Pt₄Ag in I4/m, (100) slab, 9.4 Å thick
functional: r²SCAN
surface energy: 1.97 J m⁻²

In₄AlN₂As₃ in P1, neutral O at an interstitial site (Oᵢ), 30-atom host supercell
functional: GGA-PBEsol
DOS near EF (about ±0.4 eV): 0.108 states/eV per atom

CsRbK2Ca4Sb4 in I4mm
functional: HSEsol
CBM effective mass: 0.23 m₀

GaAl₄Sb₅ in I4̄m2, (100) slab, 6.5 Å thick
functional: GGA-PBEsol
E_vac − E_CBM: 4.72 eV

LiBa₂RuO₆ in Fm3̄m, (110) slab, 5.6 Å thick
functional: r²SCAN
average nearest-neighbor distance ⟨dNN⟩: 2.022 angstrom
slab thickness between the outermost nuclei: 5.109 angstrom
min. internuclear distance: 1.758 angstrom

Ta3Ni2 in I4/mmm, (110) surface, 8.9 Å film
functional: HSEsol
theoretical E_gap: 0.00 eV

Ba3Sn2O7 in Cmmm, S substituting for O (site 4 of 4), 1 in 14
functional: HSE
ΔE_sub: 0.98 eV

A15 Mo₃Pt, Cu-on-Pt substitution (Cu_Pt), 1/8 substitution
functional: GGA-PBEsol
ΔE_sub: 0.90 eV

Y₃ScO in R3̄m, N-on-O substitution (N_O), 1/7 substitution
functional: MACE-MPA-0 (machine-learned potential)
ΔE_sub: 2.71 eV

MgZnSe₂ in Cm, neutral Se vacancy defect (Vac_Se) (site 2 of 8), 32-atom supercell, elemental reference states
functional: r2SCAN+D4
energy of formation: 4.21 eV

Sr3Au4Al2 in C2/m, (010) surface, 4.6 Å film
functional: r²SCAN
surface energy: 0.84 J m⁻²

BeCdSe₂ in Pmc2₁, (110) slab, 13.5 Å thick
functional: r2SCAN+D3(BJ)-ATM
ionization potential: 5.96 eV

WMoSiGe₃ in Amm2
functional: GGA-PBEsol
volume: 14.5 Å³ per atom

Li₃LaAt₆ in C2, neutral Li vacancy defect (Vac_Li) (site 2 of 3), 30-atom host supercell
functional: GGA-PBEsol
remark: doubtful: the moment doesn't fit the electron count, so bands are partly filled on this k-mesh
net μ_spin per cell: 0.617 Bohr magnetons
largest on-site spin moment: 0.081 Bohr magnetons

In2Se5 in I4/m
functional: HSE
theoretical widest gap in the density of states around EF: 2.026 eV
theoretical HOMO-LUMO gap: 2.026 eV

PtSeTe in C2/m, neutral Se vacancy defect (Vac_Se), 36-atom host supercell
functional: GGA-PBEsol
DOS near EF (about ±0.4 eV): 0.384 states/eV per atom

Ni₈Zn₅HgGe₂ in Cmmm
functional: r²SCAN
average distance from Hg to its 12 nearest neighbors: 2.660 angstrom

MgPtPd₄ in Cmmm, neutral Pd vacancy defect (Vac_Pd) (site 1 of 2), 36-atom host supercell
functional: GGA-PBEsol
DOS near EF (about ±0.4 eV): 0.920 states/eV per atom

TaAs in Cmcm
functional: HSE
theoretical E_gap: 0.00 eV

W₅Al₆ in Cmmm
functional: PET-OMAD-S (machine-learned potential)
highest zone-center phonon frequency of the computed cell: 424.7 cm-1

Ca₃Mg₂Ag in C2/m
functional: HSE
DOS near EF (about ±0.4 eV): 0.649 states/eV per atom

Nb₁₅Rh in Pm3̄m, Zr-on-Nb substitution (Zr_Nb) (site 4 of 4), 1/30 substitution
functional: HSE
DOS near EF (about ±0.4 eV): 0.984 states/eV per atom

GaAl₂BN₄ in I4̄, (100) slab, 6.3 Å thick
functional: r²SCAN
remark: doubtful: a missing or small moment may come from starting with too little spin, or none
surface energy: 5.03 J m⁻²

CuAgCd₄Ga₂Se₈ in Pm
functional: GGA-PBEsol
remark: doubtful: the gap is so narrow that the bands may be inverted
direction-averaged hole mass mh (harmonic mean): 0.117 m₀